compound & space group & case & theory & remark & effective mass of electrons [m_0] \\
\hline
Mg2ZnAs2 & Ibam & - & DFT-r2SCAN & doubtful: the gap is so narrow that the bands may be inverted & 0.17 \\
tetragonal HfLi₄S₄ & I-42m & - & WC & - & 0.66 \\
PdSi3P4 & I-42m & - & DFT-PBEsol & doubtful: the gap is so narrow that the bands may be inverted & 0.43 \\
In3Y4BN8 & P3m1 & at 2.5 GPa & DFT-PBEsol & doubtful: the gap is so narrow that the bands may be inverted & 0.12 \\